ωB97M-V//ωB97X-D3(BJ) run on gas-phase ligand exchange Ru(EtCp)2 + Al(CH3)3 → Ru(EtCp)(CH3) + Al(EtCp)(CH3)2 (remark: not checked against measurements) finished: 298 K enthalpy of the transition structure for elementary step 1 of 2 on the singlet PES relative to infinitely separated reactants = 137.2 kJ mol⁻¹
r²SCAN-D4//ωB97X-D3(BJ) run on gas-phase ligand exchange Ru(CH3)Cp(CO)2 + AlH3 → RuH(CH3)(CO)2 + AlH2Cp (remark: not checked against measurements) finished: 298 K enthalpy of the transition structure for elementary step 1 of 2 on the singlet PES relative to infinitely separated reactants = 35.8 kJ mol⁻¹
ωB97M-V//ωB97X-D3(BJ) run on gas-phase formation of TiHCl₃ and SiHCl₃ from TiCl₄ and SiH₂Cl₂ via ligand exchange (remark: not checked against measurements; part of the path wasn't followed, so the barrier may be higher) finished: 298 K enthalpy of the transition structure on the singlet PES relative to infinitely separated reactants = 112.3 kJ mol⁻¹
PW6B95-D3(BJ)//ωB97X-D3(BJ) run on the gas-phase reaction SiCl(CH3)3 + Si(NH2)4 → Si(CH3)3(NHSi(NH2)3) + HCl, second reactant: a molecular model of an amino group; surface modeled: silicon nitride (remark: not checked against measurements) finished: 298 K enthalpy of the transition structure for elementary step 2 of 2 on the singlet PES relative to infinitely separated reactants = 7.2 kJ mol⁻¹
r²SCAN-D4//ωB97X-D3(BJ) run on gas-phase formation of WClF₅ and TiCl₃F from WF₆ and TiCl₄ via ligand exchange (remark: not checked against measurements) finished: 298 K enthalpy of the transition structure for elementary step 2 of 2 on the singlet PES relative to infinitely separated reactants = 56.1 kJ mol⁻¹
CCSD(T)//ωB97X-D3(BJ) run on gas-phase oxidative addition Rh(C2H4)Cp + H2 → RhH2(C2H4)Cp (remark: the same calculation in ωB97M-V missed its lab check on activation energies; its basis overbinds saddles with such heavy atoms, so the barrier is probably too low) finished: 298 K enthalpy of the transition structure for elementary step 2 of 2 on the singlet PES relative to infinitely separated reactants = -73.6 kJ mol⁻¹
ωB97M-V//ωB97X-D3(BJ) run on gas-phase ligand exchange RhCp(CO)2 + AlCl3 → RhCl(CO)2 + AlCpCl2 (remark: not checked against measurements) finished: 298 K enthalpy of the transition structure for elementary step 1 of 2 on the singlet PES relative to infinitely separated reactants = 13.7 kJ mol⁻¹
PW6B95-D3(BJ)//ωB97X-D3(BJ) run on the gas-phase ligand exchange ScCl3 + SiH2Cl2 → ScHCl2 + SiHCl3 (remark: not checked against measurements) finished: 298 K enthalpy of the transition structure for elementary step 1 of 2 on the singlet PES relative to infinitely separated reactants = 36.1 kJ mol⁻¹